First-principles data

Q: What does PBEsol+D3(BJ) give for LiAlSi [F-43m] (+2% biaxial strain in the (110) plane)?
A: The lowest zone-center optical phonon frequency (negative if imaginary) is 340.6 1/cm.

Q: What does DFT-PBEsol give for CuAu-ordered GaAlN2?
A: The bulk modulus K is 196 GPa.

Q: What does DFT-PBEsol give for PbPtSeTe [R3m]?
A: The density of states within about 0.2 eV of the Fermi energy is 0.423 states/eV per atom and the Fermi-surface average of vF is 7.194 10⁵ m/s.

Q: What does DFT-PBEsol give for wurtzite MgS [P63mc]?
A: The crystallographic density Dx is 2.077 g/cm3, the mean nearest-neighbour distance is 2.445 Å, the unit-cell edge length a is 4.027 Å, the length of lattice vector c is 6.417 Å and the average distance from the Mg site to its 4 nearest neighbors is 2.447 Å.
In the lab, MgS (cubic, Fm-3m) shows a density of 2.68 g/cm³ (theoretical density).

Task: estimate the DFT-r2SCAN result for rhombohedral NaNGeO [R3m, no. 160].
Answer: cell volume per atom 17.4 Å3/atom

Q: What does DFT-PBE give for rhombohedral HfTaVC2 [R3m, no. 160] (same cell size and shape as TiTaVC2)?
A: The calculated band gap Eg is 0.00 eV.

Q: What does PET-OMAD-S (machine-learned potential) give for cubic Zn4TeSe3 [P-43m, no. 215]?
A: The G_VRH is 26.78 GPa, the aggregate Young's modulus Y (VRH) is 69.68 GPa, the frequency of the highest optical mode at Γ in the computed cell is 203.2 1/cm, the mixing energy relative to ZnSe and ZnTe in the F-43m structure is 17.40 meV/atom, the polycrystalline Poisson's ratio ν (Hill average) is 0.301 and the aggregate compressional wave velocity VP is 4.145 km s⁻¹.

Q: What does DFT-PBEsol give for trigonal MgZnSSe [P3m1, no. 156]?
A: The crystallographic density Dx is 3.708 g/cm3, the mean nearest-neighbour distance is 2.419 Å, the unit-cell edge length a is 3.973 Å, the length of lattice vector c is 6.577 Å and the average distance from the Mg site to its 4 nearest neighbors is 2.489 Å.